First-principles data

thermal ALD of CuAl2 on Al-terminated θ-CuAl2(001) from Cu(dmap)2, then Al(CH3)2Cl, then H2, doses: 10 Pa for 2 s then 100 Pa for 10 s then 100 Pa for 10 s, with 5 s purges, dmap: 1-dimethylamino-2-propoxide
functional: a mean-field microkinetic model on RPBE//rev-vdW-DF2 (worse than guessing on published processes)
remark: this model missed its lab check; the precursor already loosens a ligand as it lands; the model has no sink for the precursor's carbon, so any that stays limits growth; saturation is unsure, as dense layers rebuild the surface; self-limited growth, off the film's composition, with solid Al2O3 favoured; not yet steady
net growth per cycle (GPC) of Al at 200 °C: 0.10 atoms/nm²
net growth per cycle (GPC) of Cu at 200 °C: 0.24 atoms/nm²

rutile TiO2 with 2 Sc for Ti and 2 interstitial Li in 8 formula units, lowest arrangement found, stress-free, space group C2
functional: r2SCAN+rVV10
remark: not checked against measurements
average length of the bonds to titanium: 1.933 Å
smallest nearest-neighbor distance around Ti: 1.796 Å
CN_eff(Ti): 5.3
largest deviation of Ti from its ideal lattice site: 0.36 Å
average length of the bonds to scandium: 2.106 Å
smallest nearest-neighbor distance around Sc: 2.066 Å

InAl<sub>7</sub>N<sub>8</sub> [Cm], Ga substituting for In (Ga<sub>In</sub>), alloy with ordered site occupancies
functional: HSE06 hybrid DFT
only thermodynamically stable charge state: 0.00 e

intralayer S interstitial in freestanding monolayer 2H-WS<sub>2</sub> under 2% biaxial tensile strain
functional: r2SCAN+rVV10
remark: the same atoms are lower as another defect; an unsure charge correction; such values missed their lab check
charge-state transition level (2-/0) referenced to the VBM: 1.97 eV
charge-state transition level (2-/0) under the CBM: -0.50 eV
(0/-2) transition level referenced to vacuum: -3.84 eV

V_O–N complex near the a-SiO<sub>2</sub>/a-InGaZnO<sub>4</sub> interface, model 2, d<sub>int</sub> = 3.2 Å (in a-InGaZnO<sub>4</sub>, from interface #1)
functional: HISS
remark: one site in one model; a metastable level in HSE06; the same calculation in HSE06 missed its lab check
+1/0 CTL referenced to the VBM of amorphous InGaZnO<sub>4</sub>: 1.76 eV
0/-1 CTL referenced to the VBM of amorphous InGaZnO<sub>4</sub>: 1.59 eV

F on O's site in amorphous In-Ga-Zn oxide (In:Ga:Zn = 1:3:6), charge -1, as a fluoride ion, with two electrons trapped near it, with F bonded to Zn at 1.97 Å, Ga at 2.13 Å, Ga at 2.19 Å
functional: r2SCAN meta-GGA
remark: a learned potential made the glass; in a larger cell the conduction band may take its electrons; a lower form of another sort isn't counted
highest defect-mode frequency in the harmonic, fixed-host approximation: 412 cm-1
Bader charge on that F atom: -0.81 e

C40 tantalum disilicide, at the r2SCAN equilibrium geometry
functional: HSE06 + Boltzmann transport with a constant mean free path
remark: the same calculation in r2SCAN missed its lab check; the mean Hall coefficient's sign depends on the scattering that is assumed
initial slope dρ_H/dB of the ordinary Hall resistivity for B ∥ a at 295 K (negative if electron-like): 1.35 ×10⁻¹⁰ m³/C
weak-field ordinary Hall constant at 295 K for a c-axis field (positive if hole-like): 4.70 ×10⁻¹⁰ m³/C
ordinary ⟨R<sub>H</sub>⟩ (295 K, B → 0, orientation average): 2.47 ×10⁻¹⁰ m³/C

bare TiN(100) surface, tricarbonyl(cycloheptatriene)molybdenum adsorbed on a full inhibitor layer of butanethiol (bound by BuSH → C4H9S* + ½ H2; 5.6 per nm²), less one molecule per cell,, slab cell with a surface area of 1.78 nm²
functional: rev-vdW-DF2//r2SCAN+rVV10
remark: not checked against measurements; the reference layer relaxed to a lower form
molecular E<sub>ads</sub>, negative for exothermic adsorption: -0.49 eV

bare Mo(110) slab, reaction Mo(NMe2)4 → C8H23MoN4* + H* (by C-H scission; Mo(NMe2)4 = tetrakis(dimethylamido)molybdenum) at a full inhibitor layer of aniline (bound by aniline → C6H6N* + ½ H2; 2.6 per nm²), less one molecule per cell,, slab cell with a surface area of 1.54 nm²
functional: rev-vdW-DF2//r2SCAN+rVV10
remark: not checked against measurements
energy of the transition state with respect to the separated reactants: -0.24 eV
E<sub>TS</sub>(inhibited) − E<sub>TS</sub>(uninhibited), each at its best site: 3.30 eV
energy of the adsorbed products relative to the separated reactants: -1.29 eV

Si–C bond-breaking reaction of Si(CH<sub>2</sub>SiH<sub>3</sub>)<sub>2</sub>F-CH<sub>2</sub>SiH<sub>3</sub> (a cluster modeling SiC or SiCO) with F⁻ in water, with 3 extra explicit water molecules and 1 M etchant, via an associative route
functional: LC-ωPBE-D3(BJ)/SMD//B3LYP-D4
remark: this method missed its lab check; the change with temperature is unreliable
log10 of the reaction rate per bond in 1/s from the Eyring equation at 80 °C with 1 M etchant: -15.2

a 4-atom Ir cluster on bare α-Al2O3(0001), unreacted with the surface
functional: HSE06+D3(BJ)//r2SCAN+rVV10
remark: the same calculation in r2SCAN+rVV10 missed its lab check; the program warned about an electronic state; the flat form isn't level
energy of the heaped or upright form less the flat-lying form: -0.06 eV

amorphous SiO2 with 4.1 OH per nm², RuO4 adsorbed on a full inhibitor layer of butyltrihydroxysilane (bound by Si(nBu)(OH)3 + H* → SiC4H11O2* + H2O; 2.8 per nm²), less one molecule per cell,, 1.45 nm² cell
functional: r2SCAN+rVV10
remark: not checked against measurements; one patch of a glass that a learned potential made; the slab has a lower form
molecular E<sub>ads</sub>, negative for exothermic adsorption: -0.74 eV

amorphous InGaZnO_x (In/Ga/Zn molar ratio 5/1/3), In atom (bonded to 6 O; 3.74 Å from the defect) at an O vacancy (charge +2; the missing O was bonded to 4 In; nearest metals In at 2.1 Å, In at 2.4 Å, In at 2.5 Å, In at 2.6 Å and Zn at 3.7 Å)
functional: r2SCAN meta-GGA
remark: not checked against measurements; a learned potential made the glass; without the cell's charged background, about 0.2 eV higher per unit of positive charge; with the core hole its sign may differ
ΔE<sub>B</sub>(In 1s, initial state) with respect to the pristine-film In average: -0.01 eV
initial-state contribution to the In 1s binding energy shift, referenced to the same atom with no defect present: -0.06 eV

H⁺ + CF<sub>3</sub>CCF<sub>2</sub> + 2e⁻ channel in electron ionization of gaseous CF<sub>3</sub>CH=CF<sub>2</sub>, parent molecule: 1,1,3,3,3-pentafluoropropene
functional: CCSD(T)//ωB97X-D3(BJ)
thermochemical reaction threshold ΔE(0 K): 18.67 eV

non-crystalline In-Ga oxide of metal composition In:Ga = 3:1, In atom (neighbours O at 2.00, 2.01, 2.13, 2.14 and 2.55 Å; nearest metal Ga at 3.24 Å; 3.0 Å from the defect) at an O vacancy (charge +2; the missing O was bonded to 4 In; nearest metals In at 2.3 Å, In at 2.3 Å, In at 2.5 Å, In at 3.0 Å and In at 3.2 Å)
functional: HSE06 on r2SCAN geometries
remark: such values missed their lab check, which had only other elements; a learned potential made the glass; includes a lasting rearrangement of the glass
¹¹⁵In C_Q: -436 MHz
asymmetry parameter of the nuclear quadrupole interaction: 0.37

BiPdSe [P213], r2SCAN structure
functional: r2SCAN meta-GGA
resistivity–mean free path product, constant-λ approximation: 27.4 ×10⁻¹⁶ Ω m²

AlMe3 adsorbed on bare β-Mo2N(001), coverage 0.69 per nm², intact
functional: r2SCAN+rVV10
remark: this method missed its lab check; counts from the monomer, though the vapour can be largely dimers; the surface is metastable, as it has a lower form
adsorbate binding energy E<sub>b</sub> (more negative = stronger binding): -2.65 eV

polar orthorhombic (Pca21) ZrO2 with Gd on 12.5% of the cation sites and compensating vacancies on 3.12% of the O sites, (111) film at 0% biaxial strain, one quasi-random Zr28Gd4O62 cell
functional: r2SCAN+rVV10
remark: a more distorted form of the stress-free polar phase is lower
volume per cation: 35.00 Å³
average anion off-centring along the polar direction, relative to the fluorite sites: 0.238 Å
mean biaxial stress (tension positive): 0.6 GPa

bare RuAl(110) surface, surface Ru atom (bonded to H, 6 Al and 4 Ru, and to Si of the adsorbate; 0.1 Å above the adsorbate-free surface's top heavy atom; one of 2 alike) beside reacted trisilylamine (split into H4NSi3 (on Al and Ru) and 5 × H (on Ru)), adsorbate coverage of 1.00 per nm²
functional: PBEsol ΔSCF on r2SCAN+rVV10 geometries
remark: its lab check passed, but had no case like this; other products may be lower
ΔE<sub>B</sub>(Ru 3d5/2) relative to the substrate line: 0.20 eV

the reaction Ru(cyclo[CH2CHCHCHCHCH])* → Ru* + cyclo[CH2CHCHCHCHCH]* on Ru(0001)
functional: rev-vdW-DF2
remark: this method missed its lab check; the path may rise further; only an estimate, as no saddle converged
transition-state energy relative to the adsorbed reactant: 0.78 eV

HfO<sub>2</sub>(-111) (monoclinic, clean surface), ordered monolayer of the thiol C12H23F3S (R-SH → RS* + H*, R = 12,12,12-trifluorododecyl, H* on a surface anion)
functional: rev-vdW-DF2
remark: this kind of calculation missed its lab check; at one density or more, protons moved, so the layer isn't quite the equation's product
packing density with the lower energy per molecule (2.29 vs. 4.58): 2.29 molecules/nm²

substitutional Cl on the O site in amorphous In-Zn-O (In:Zn = 5:1), O site originally coordinated by three In at 2.10, 2.11 and 2.15 Å, Fermi level at the CBM, relative to ½Cl<sub>2</sub> and ½O<sub>2</sub>
functional: HISS
remark: a learned potential made the glass; not checked against measurements; one site in one model; may include the glass's own relaxation; includes a lasting rearrangement of the glass
formation energy in charge state -1: 4.18 eV

wurtzite Al0.75Sc0.25N with O on 6.25% of the anion sites and compensating vacancies on 2.08% of the cation sites, (0001) film at 0% biaxial strain, one quasi-random Al35Sc12N45O3 cell
functional: r2SCAN+rVV10
CN_eff(Al): 4.0
average bond distance of Al to its bonded neighbors: 1.895 Å
CN_eff(Sc): 4.1
average bond distance of Sc to its bonded neighbors: 2.073 Å
CN_eff(N): 3.8
average bond distance of N to its bonded neighbors: 1.927 Å

amorphous In-Ga-Zn oxide (In:Ga:Zn = 4:2:3), In atom (neighbours O at 2.11, 2.17, 2.19, 2.26 and 2.35 Å; H at 1.83 Å; nearest metal In at 3.03 Å; 1.83 Å from the defect) at an O vacancy holding one H (charge +1; as H on metal; the missing O was bonded to 3 In; nearest metals In at 2.0 Å, In at 2.5 Å, Zn at 2.8 Å, In at 2.9 Å and In at 3.3 Å)
functional: HSE06 on r2SCAN geometries
remark: such values missed their lab check, which had only other elements; a learned potential made the glass
¹¹⁵In C_Q: 176 MHz
asymmetry parameter of the nuclear quadrupole interaction: 0.22